Computed values

| formula | case | functional | lowest Wiberg bond order from Zr to the ligand's phosphoryl O | highest Wiberg bond order from Zr to the ligand's phosphoryl O | Wiberg index for the zirconium–hydroxide bond | smallest Zr–O(water) Wiberg bond index (WBI) | Zr–H₂O Wiberg bond order (highest value) |
|---|---|---|---|---|---|---|---|
| [Zr(HPO₄)(H₂PO₄)(OH)(H₂O)₄]⁰(aq) | pentagonal bipyramidal, singlet, ligand bound by 2 phosphoryl O, protonated at phosphoryl O ×3; ligand, in any protonation state: phosphate | ωB97M-V/SMD//B3LYP-D4 with no outer waters | 0.57 | 0.60 | 1.00 | 0.31 | 0.37 |